BLYP predicts that InAl₃O₆ in Cm (remark: doubtful) has a hole effective mass (harmonic mean over directions) of 1.532 m0. LAK predicts that HfSnTe₄ in I4̄ has a computed minimum direct band gap of 0.915 eV. bond-order (force field) gives cubic gallium(III) arsenide (biaxial ε_∥ = +1%, (110) plane) an E(ε) − E(0) of 2.079 meV per atom and an average in-plane stress (tensile positive) of 1.453 GPa. When ZnSe (F-43m) is measured, the band gap is 2.7 eV (zincblende, 298 K). HSE06@PBE gives zinc-blende ZnSe a computed band gap of 2.39 eV. When CdTe (F-43m) is measured, the formation enthalpy is -100 kJ/mol, or -0.518 eV/atom (zincblende). DFT-LDA predicts that zinc-blende cadmium(II) telluride in F4̄3m has a formation energy from the elements of -0.28 eV/atom. DFT (PBEsol) predicts that HfTiNb₂C₂N₂ in P3m1 (uniaxial [112̄0] strain of +2%) has a computed band gap of 0.00 eV. DFT (PBE) gives chalcopyrite ZnSiAs2 in I-42d a volume per atom of 22.3 A^3/atom. DFT-LDA gives TaCo₂ in Fd3̄m (biaxial ε_∥ = -0.5%, (111) plane) a magnetic moment per atom of 0.14 Bohr magnetons per atom. r2SCAN meta-GGA predicts that Y₄N₃F₃ in C2 has a computed minimum direct band gap of 2.283 eV. DFT (PBE) predicts that Pb3Se2Te in Immm (-0.8% uniaxial strain along [010]) has a longest Pb–X distance (X = first-shell neighbor) of 3.263 Å and a strain averaged over the two transverse directions of 0.063 %. PET-OMat-S (machine-learned potential) predicts that In3Al3N5P in P3m1 has an incompressibility of 128 GPa. DFT (PBE) gives a sheet of HfSnSe₂Te₂ (ε_biax = +3% in plane) an electronic density of states near the Fermi level (within about 0.2 eV) of 0.267 states/eV per atom and an average in-plane stress (tensile positive) of 1.336 N/m. LAK gives SiGe in R3̄m a formation energy from the elements of 0.03 eV/atom. PET-OMAD-S (machine-learned potential) gives InGaSb₂ in P3m1 (remark: without LO-TO splitting) a highest Γ-point phonon frequency of 197 cm^-1. SevenNet-0 (machine-learned potential) predicts that AgCuPdSn in Pm (biaxial ε_∥ = -2.4%, (100) plane) has a volume per atom of 16.6 A^3/atom. DFT (PBEsol) predicts that NbSe2 in I41/amd has an electronic density of states near the Fermi level (within about 0.2 eV) of 0.411 states/eV per atom. SevenNet-0 (machine-learned potential) gives MgZnO2 in P3m1 (P3m1 order with 50% unlike pairs) a volume per atom of 12.3 A^3/atom. EAM (force field) predicts that TaCo2Al in P4/mmm (remark: doubtful: it relaxed to a cell whose proportions differ from the given one's by over 8%; without LO-TO splitting) has a highest Γ-point phonon frequency of 284 cm^-1. HSE06 hybrid DFT gives Sn₅GeSi₁₀ in P2 (biaxial ε_∥ = +1%, (100) plane) a computed minimum direct band gap of 0.415 eV. DFT (PBE) predicts that Cs4ZrSnI12 in R-3m (+2.25% biaxial strain in the (11-20) plane) has an E(ε) − E(0) of 1.831 meV per atom and an average in-plane stress (tensile positive) of 0.268 GPa. MACE-MPA-0 (machine-learned potential) predicts that Fe₂Ni in P3̄m1 has a volume per atom of 11.7 A^3/atom. r2SCAN meta-GGA gives tantalum(V) oxide (Ta₂O₅) in Cmmm (biaxial ε_∥ = +1%, (100) plane) a hole effective mass (harmonic mean over directions) of 2.187 m0, an E(ε) − E(0) of 4.153 meV per atom and an average in-plane stress (tensile positive) of 4.994 GPa. rev-vdW-DF2 gives SnGeO₂ in P4/nmm (uniaxial [110] strain of +2%) an E(ε) − E(0) of 3.535 meV per atom and a stress along the uniaxial loading direction (positive for tension) of 3.696 GPa. Stillinger-Weber (force field) predicts that CdZn₃STe₃ in Pm (biaxial ε_∥ = +1%, (001) plane) has an E(ε) − E(0) of 1.561 meV per atom and an average in-plane stress (tensile positive) of 0.895 GPa. r2SCAN meta-GGA gives KLaCr₂O₆ in P4/mmm (at 2 GPa) a volume per atom of 11.1 A^3/atom. HSE06 hybrid DFT gives K₂Na₂OI₂ in I4/mmm (sheared by +5.4% between the [100] and [001] axes) a computed minimum direct band gap of 2.673 eV. DFT (PBEsol) gives SnSi3O8 in C2 a unit-cell parameter a of 7.219 Å, a c lattice constant of 7.238 Å, a D_calc of 2.929 g/cm3, a mean nearest-neighbour distance of 1.651 Å and a lattice angle β of the conventional cell of 90.40 °. rev-vdW-DF2 predicts that Ge4S2SeTe in Pm has a hole effective mass (harmonic mean over directions) of 0.672 m0. r2SCAN+D3(BJ) predicts that Ga₃AlB₂N₆ in P6̄m2 (remark: doubtful: it includes the strain energy of another functional's geometry) has a formation energy from the elements of 0.05 eV/atom. HSE06 hybrid DFT predicts that CuFeHf₂O₆ in R3 has a magnetic moment per atom of 0.50 Bohr magnetons per atom. PBE+U predicts that Cs₆MnFeO₅ in Cm has a magnetic moment per atom of 0.08 Bohr magnetons per atom. PET-OMat-S (machine-learned potential) gives MgReS₄ in P2/m an incompressibility of 87 GPa.